Calculated properties

crystal & case & theory & remark & energy of the heaped or upright form less the flat-lying form [eV] \\
\hline
adsorbed tungsten cluster of 5 atoms on clean TaC(100) & unreacted on the surface & GGA-PBEsol & the same calculation in r2SCAN+rVV10 missed its lab check & -0.52 \\
3-atom iron nucleus on the surface of monolayer MoS$_{2}$ & unreacted on the surface & rev-vdW-DF2 & the same calculation in r2SCAN+rVV10 missed its lab check; rests on an intact structure that is metastable against reacting with the surface & -0.07 \\
adsorbed indium cluster of 4 atoms on clean AlN(10$\bar{1}$0) & unreacted on the surface & rev-vdW-DF2 & the same calculation in r2SCAN+rVV10 missed its lab check & 0.61 \\
a 6-atom Bi cluster on Ti(0001) & unreacted with the surface & GGA-PBEsol & the same calculation in r2SCAN+rVV10 missed its lab check; a larger cell may hold a lower, longer shape; the program warned about an electronic state; the slab's magnetism may be an artefact & 6.06 \\